Simulation summary

Calculations on orthorhombic Br2 Cl2 Ge1 Na2 in Cmmm, orthorhombic (uniaxial strain ∥ [010]: +2%) with HLE16 (remark: doubtful) yield a mean electronic relative permittivity of 2.931 and a long-wavelength refractive index (mean over directions) of 1.712.
With DFT-PBEsol, we obtain for zinc blende beryllium oxide (+3% biaxial (001) strain at constant perpendicular cell length) a mean electronic relative permittivity of 3.155, a long-wavelength refractive index (mean over directions) of 1.776 and a birefringence (extraordinary less ordinary index) of -0.004. Experiment gives unstrained BeO (P63mc) an electronic permittivity of 2.9 (square of refractive index). Experiment gives unstrained BeO (bromellite (wurtzite type), P63mc) a refractive index of 1.719 (at 589 nm). Experiment gives unstrained BeO (bromellite, P63mc) a size of the birefringence of 0.015 (at 589 nm).
Calculations on tetragonal ordered Cd0.5Mg0.5S0.5Se0.5 in P-4m2, tetragonal with r2SCAN+D4 yield a mean electronic relative permittivity of 4.865, a long-wavelength refractive index (mean over directions) of 2.206 and a birefringence (extraordinary less ordinary index) of -0.014.
Calculations on tetragonal Ba1 Bi2 Ca2 O1 Sr1 in I4mm, tetragonal with BLYP (remark: doubtful) yield a mean electronic relative permittivity of 10.86 and a long-wavelength refractive index (mean over directions) of 3.295.
Calculations on tetragonal ordered Mg0.8Zn0.2Se in I4/m, tetragonal with EV93 yield a mean electronic relative permittivity of 7.036 and a long-wavelength refractive index (mean over directions) of 2.653.
Calculations on orthorhombic As1 Cs2 H4 P1 in Imm2, orthorhombic with DFT (LDA) yield a mean electronic relative permittivity of 4.089 and a long-wavelength refractive index (mean over directions) of 2.022.
With DFT-PBEsol, we obtain for Mg3ZnSe4 in Amm2 a mean electronic relative permittivity of 5.073 and a long-wavelength refractive index (mean over directions) of 2.252.
Calculations on orthorhombic Br2 Cl3 Cs2 I1 S1 in Fmm2, orthorhombic with DFT-r2SCAN yield a mean electronic relative permittivity of 3.958 and a long-wavelength refractive index (mean over directions) of 1.989.
Calculations on B-type yttria with r2SCAN+D3(BJ)-ATM yield a mean electronic relative permittivity of 4.034 and a long-wavelength refractive index (mean over directions) of 2.009. In the lab, it shows a refractive index of 1.97 (B-type, at 589 nm, only one index listed). In the lab, Y2O3 (Ia-3) shows an electronic permittivity of 3.72 (square of refractive index).
With HLE16, we obtain for monoclinic Ag1 Au2 K1 Se2 in C2/m, monoclinic a mean electronic relative permittivity of 4.051 and a long-wavelength refractive index (mean over directions) of 2.013.
Calculations on monoclinic Ca2 Se5 Si1 in Cm, monoclinic with DFT-r2SCAN (remark: doubtful) yield a mean electronic relative permittivity of 6.308 and a long-wavelength refractive index (mean over directions) of 2.511.
Calculations on tetragonal ordered Ba0.5Sr0.5La2ZnO5 in I422, tetragonal with DFT-PBEsol yield a mean electronic relative permittivity of 4.843, a long-wavelength refractive index (mean over directions) of 2.201 and a birefringence (extraordinary less ordinary index) of -0.039.
Calculations on RbIF2 in P63/mmc with DFT-PBEsol yield a mean electronic relative permittivity of 2.416 and a long-wavelength refractive index (mean over directions) of 1.554.
Calculations on triclinic Br4 Cl2 Lu1 Rb3 in P-1, triclinic with DFT-PBEsol yield a mean electronic relative permittivity of 2.753 and a long-wavelength refractive index (mean over directions) of 1.659.
With LDA+U, we obtain for tetragonal Mo1 S4 Sr1 in I41/a, tetragonal (remark: doubtful) a mean electronic relative permittivity of 8.441 and a long-wavelength refractive index (mean over directions) of 2.905.
Calculations on tetragonal ordered AgBr0.2I0.8 in I4/mmm, tetragonal ((110) biaxial strain, ε = +1%) with DFT-PBEsol yield a mean electronic relative permittivity of 7.833 and a long-wavelength refractive index (mean over directions) of 2.799.
Calculations on orthorhombic Br1 H1 In1 in Immm, orthorhombic with DFT (LDA) yield a mean electronic relative permittivity of 5.519 and a long-wavelength refractive index (mean over directions) of 2.349.
Calculations on trigonal F6 Na2 Te1 in P-31m, trigonal with DFT-PBEsol yield a mean electronic relative permittivity of 2.369, a long-wavelength refractive index (mean over directions) of 1.539 and a birefringence (extraordinary less ordinary index) of 0.006.
With EV93, we obtain for rock-salt BaO in Fm-3m (+2.4% biaxial strain in the (001) plane) a mean electronic relative permittivity of 3.988, a long-wavelength refractive index (mean over directions) of 1.997 and a birefringence (extraordinary less ordinary index) of 0.033. When unstrained BaO (Fm-3m) is measured, the electronic permittivity is 4 (square of refractive index). When unstrained BaO (rock-salt, Fm-3m) is measured, the refractive index is 1.98 (at 589 nm).
With DFT-r2SCAN, we obtain for Ca3AlGaAs4 in C2 a mean electronic relative permittivity of 9.065 and a long-wavelength refractive index (mean over directions) of 3.011.
Calculations on rhombohedral Al1 In1 O6 Ti1 Zn1 in R3, rhombohedral with DFT-PBEsol yield a mean electronic relative permittivity of 4.996, a long-wavelength refractive index (mean over directions) of 2.235 and a birefringence (extraordinary less ordinary index) of -0.147.
With PBEsol+D4, we obtain for trigonal I6 Na1 Rb1 Te1 in P312, trigonal a mean electronic relative permittivity of 4.671, a long-wavelength refractive index (mean over directions) of 2.161 and a birefringence (extraordinary less ordinary index) of -0.050.
With DFT-PBEsol, we obtain for AlGa4N3O3 in Pmm2 a mean electronic relative permittivity of 4.451 and a long-wavelength refractive index (mean over directions) of 2.110.
Calculations on cubic YOH in F-43m, cubic with DFT (LDA) yield a mean electronic relative permittivity of 4.939, a long-wavelength refractive index (mean over directions) of 2.222 and a birefringence (extraordinary less ordinary index) of 0.000.
Calculations on monoclinic As1 Br3 Zn3 in Pm, monoclinic with AM05 (remark: doubtful) yield a mean electronic relative permittivity of 5.253 and a long-wavelength refractive index (mean over directions) of 2.292.
Calculations on trigonal Ca3 Nb1 O9 Sr1 Ta1 in P3m1, trigonal with DFT-r2SCAN yield a mean electronic relative permittivity of 3.608, a long-wavelength refractive index (mean over directions) of 1.900 and a birefringence (extraordinary less ordinary index) of -0.144.
Calculations on tetragonal Bi1 O1 Se1 in I4/mmm, tetragonal with DFT-PBEsol (remark: doubtful) yield a mean electronic relative permittivity of 13.26 and a long-wavelength refractive index (mean over directions) of 3.641.
Calculations on cubic ordered Mg0.75Cd0.25S in P-43m, cubic with r2SCAN+D4 yield a mean electronic relative permittivity of 4.135, a long-wavelength refractive index (mean over directions) of 2.034 and a birefringence (extraordinary less ordinary index) of 0.000.
Calculations on orthorhombic ordered Ga0.6Al0.4N in Imm2, orthorhombic with DFT-r2SCAN yield a mean electronic relative permittivity of 4.924 and a long-wavelength refractive index (mean over directions) of 2.219.
Calculations on rhombohedral Cl6 Hg1 Na2 Pb1 in R3, rhombohedral (uniaxial strain ∥ [1-100]: -1.5%) with SOGGA yield a mean electronic relative permittivity of 3.872 and a long-wavelength refractive index (mean over directions) of 1.968.
Calculations on hexagonal Ca2 I1 N1 in P63/mmc, hexagonal with DFT (LDA) yield a mean electronic relative permittivity of 5.797, a long-wavelength refractive index (mean over directions) of 2.408 and a birefringence (extraordinary less ordinary index) of 0.008.
With DFT-PBEsol, we obtain for AgInGeTeS3 in P1 (remark: doubtful) a mean electronic relative permittivity of 8.031 and a long-wavelength refractive index (mean over directions) of 2.834.